Computed values

crystal	symmetry	case	theory	remark	result	measured
Fe9PtPd2	Cmmm, No. 65	+1.8% shear strain between [100] and [010]	LDA	-	electronic DOS in a window of about ±0.4 eV centered on the Fermi energy 1.403 states/eV per atom; near-E_F spin polarization -14.26 %; max. atomic spin moment m_s 2.484 μ_B	-
SrTiNi2Sb2	R3m, No. 160	-	r2SCAN+rVV10	-	electronic DOS in a window of about ±0.2 eV centered on the Fermi energy 0.239 states/eV per atom	-
MgCd2S2Se	P3m1, No. 156	-2.4% biaxial strain in the (11-20) plane	LDA	-	lowest optical-branch frequency at the BZ center (negative for an imaginary mode) 30.77 cm-1	-
ordered InCl0.75Br0.25	P4/mmm, No. 123	at 1.5 GPa	PBEsol	-	hole effective mass (harmonic mean over directions) 0.137 m_e	-
Cd3Mn2Te5	R-3m, No. 166	+2.25% uniaxial strain along [11-20], other dimensions held	PBEsol	not the ground state	electronic DOS in a window of about ±0.2 eV centered on the Fermi energy 0.397 states/eV per atom; near-E_F spin polarization 17.48 %; max. atomic spin moment m_s 4.128 μ_B; elastic strain energy 3.262 meV per atom; axial stress under uniaxial loading (tensile positive) 1.813 GPa	-
Co3Au3Sn2	R3m, No. 160	-	LAK	-	magnetic moment 0.72 μ_B/atom	-
Al3BAs4	R3m	-	PBEsol	-	density ρ 3.942 g cm⁻³; average distance from each atom to its closest neighbor 2.312 Å; unit-cell parameter a 3.859 Å; cell length c 38.36 Å; mean Al-site bond distance (CN = 4) 2.417 Å	-
InCuO	Aem2, No. 39	-2% uniaxial strain along [100]	PBE	-	unit-cell parameter a 10.36 Å; unit cell dimension b 6.583 Å; cell length c 6.263 Å; density ρ 6.044 g cm⁻³; average distance from each atom to its closest neighbor 2.016 Å; minimum distance from In to its nearest neighbors 2.154 Å	-
Ge2SnSe2Te	Imm2, No. 44	-	r2SCAN+rVV10	doubtful: it includes the strain energy of another functional's geometry	formation energy from the elements -0.20 eV per atom	-
TaMo2ReS8	P2/m, No. 10	at 1.5 GPa	r2SCAN+D3(BJ)	-	V/N 17.6 Å³/atom	-
TaTi5C4Si2	P-3m1, No. 164	+4.5% shear strain between [1-100] and [11-20]	LDA	-	electronic DOS in a window of about ±0.4 eV centered on the Fermi energy 0.308 states/eV per atom; elastic strain energy 10.77 meV per atom; shearing stress (τ) 6.593 GPa	-
Zn2NBr	P3m1	-	PBE+D3(BJ)	-	bulk elastic modulus 48 GPa	-
silicon phosphide	-	freestanding sheet, +2% biaxial strain in its plane	LAK	-	electron affinity 3.94 eV	-
vanadium monohydride	Fm-3m, No. 225	on the lattice of NiH	WC	-	electronic DOS in a window of about ±0.2 eV centered on the Fermi energy 0.698 states/eV per atom; average Fermi velocity 3.563 10⁵ m/s	-
GaAl5As6	Pmm2	+2% uniaxial strain along [010]	PET-OMAD-S (machine-learned potential)	-	elastic strain energy 2.665 meV per atom; axial stress under uniaxial loading (tensile positive) 1.848 GPa	-
ordered In0.4Ga0.6Sb	I-4m2, No. 119	+1.6% biaxial strain in the (001) plane	PBEsol	-	out-of-plane strain normal to (001) -1.607 %	-
PbSnS2	-	sheet	GLLB-SC	-	CBM effective mass 0.23 m_e	-
La4Y2O9	C2/m	-2.25% biaxial strain in the (001) plane	r²SCAN	-	CBM effective mass 1.22 m_e	-
IrCo	R-3m	+3.6% uniaxial strain along [11-20], other dimensions held	LDA	-	calculated band gap 0.00 eV	-
InAl3NAs3	Cm, No. 8	-	MACE-MPA-0 (machine-learned potential)	-	V/N 21.4 Å³/atom	-
L1₁-ordered CuPt	-	-	rSCAN	doubtful: it includes the strain energy of another functional's geometry	formation energy from the elements -0.17 eV per atom	-
GdReB4	Pbam, No. 55	-	PBE+U	-	magnetic moment 1.17 μ_B/atom	-
SrAl2TiO6	P4/mmm	-	PBEsol	-	CBM effective mass 0.88 m_e	-
TaSnTe4	-	freestanding sheet, +3% biaxial strain in its plane	r²SCAN	without LO-TO splitting	highest optical phonon frequency at Γ 162 cm-1	-
Ga2CS	R3m	+2% uniaxial strain along [0001]	AM05	-	V/N 16.4 Å³/atom	-
W2Mo2Se7Te	Cm, No. 8	-	LDA	doubtful: it includes the strain energy of another functional's geometry	formation energy from the elements -0.59 eV per atom	-
MgV2O4	Imma	+1.5% shear strain between [100] and [001]	PET-OMat-S (machine-learned potential)	-	elastic strain energy 0.937 meV per atom; shearing stress (τ) 1.509 GPa	-
Mg3Zn2Cd3Te8	Pm, No. 6	-	PBEsol	-	hole effective mass (harmonic mean over directions) 0.260 m_e	-
ZnGeN2	P-6m2	-	LDA	doubtful	electronic DOS in a window of about ±0.2 eV centered on the Fermi energy 0.338 states/eV per atom	-
ZnGeAs2	R3m	+1.8% shear strain between [1-100] and [0001]	PBE	doubtful: the k-mesh, or the interpolation on it, may be too coarse	electronic DOS in a window of about ±0.2 eV centered on the Fermi energy 0.157 states/eV per atom; average Fermi velocity 4.632 10⁵ m/s	-
AlGa2As3	P3m1, No. 156	-	GFN1-xTB (tight binding)	-	bulk elastic modulus 58 GPa	-
bismuth	Im-3m, No. 229	-	PET-MAD-S 1.6 (machine-learned potential)	-	arithmetic mean of the Voigt and Reuss shear moduli 10.90 GPa; Young's modulus E in the Hill approximation 30.73 GPa; elastic stiffness c11 61.88 GPa; elastic stiffness c12 53.52 GPa; elastic stiffness c44 20.27 GPa; VRH Poisson's ratio 0.409	Bi (R-3m): shear modulus = 12 GPa, Young's modulus = 31.38 GPa, Poisson's ratio = 0.33 (293 K, isotropic solid)